{"compound": "rhombohedral potassium niobium oxide", "space_group": "R3m, rhombohedral", "system": "under uniaxial strain of +1.5% in the [1-100] direction, other dimensions fixed", "method": "r²SCAN", "frequency of the lowest Γ-point optical mode (negative values denote imaginary frequencies) [cm⁻¹]": 172.5}
{"compound": "trigonal Ga9NAs8", "space_group": "P31m, trigonal", "system": "biaxial ε∥ = +1.6%, (10-10) plane", "method": "r²SCAN", "volume [Å³ per atom]": 21.7}
{"compound": "cubic Mn3V", "space_group": "Pm-3m, cubic", "method": "WC", "density of states within about 0.2 eV of the Fermi energy [states/eV per atom]": 1.501, "average vF [10⁵ m/s]": 3.580}
{"compound": "MgS", "space_group": "R3m", "method": "r²SCAN-L", "calculated minimum direct band gap [eV]": 3.970}
{"compound": "α-lead(IV) oxide", "space_group": "Pbcn, orthorhombic", "system": "uniaxial strain ε = +1% along [100]", "method": "PBEsol", "energy difference ΔE with respect to the unstrained lattice [meV atom⁻¹]": 0.374, "applied uniaxial stress (σ > 0 for tension) [GPa]": 0.895}
{"compound": "tetragonal Zn2AgZr3", "space_group": "P4/mmm, tetragonal", "method": "r²SCAN+rVV10", "density of states within about 0.2 eV of the Fermi energy [states/eV per atom]": 0.587}
{"compound": "trigonal In2Sn2STe4", "space_group": "P-3m1, trigonal", "method": "SCAN+rVV10", "volume [Å³ per atom]": 30.0}
{"compound": "MgAgScTe3", "space_group": "Cm", "method": "HSE03", "volume [Å³ per atom]": 34.3}
{"compound": "Sc4AsS4", "space_group": "I4/m", "method": "HSE06", "density of states within about 0.2 eV of the Fermi energy [states/eV per atom]": 0.236}
{"compound": "RbMgCuSe2", "space_group": "Cmme", "method": "r²SCAN", "formation energy [eV atom⁻¹]": -1.09}
{"compound": "RbAlO2", "space_group": "I-42d", "method": "HSEsol", "calculated minimum direct band gap [eV]": 5.664}
{"compound": "trigonal LuBaO6Br", "space_group": "P312, trigonal", "method": "r²SCAN+D3(BJ)-ATM", "remark": "without LO-TO splitting", "highest Γ-point phonon frequency [cm⁻¹]": 637}